First-principles data

Within r2SCAN, a Zn atom (bonded to 3 O; to 4 O without the defect; 1.67 Å from the defect) at an O vacancy (charge 0; the missing O was bonded to 1 Ga and 2 Zn; nearest metals Ga at 1.5 Å, Zn at 1.7 Å, Zn at 1.9 Å, Ga at 2.7 Å and Ga at 2.7 Å) in a-InGaZnO4 model prepared by cooling at 270 K/ps (remark: such values missed their lab check; a learned potential made the glass; includes a lasting rearrangement of the glass) is found to have a C_Q(⁶⁷Zn) of 15.1 MHz and a η_Q of 0.67.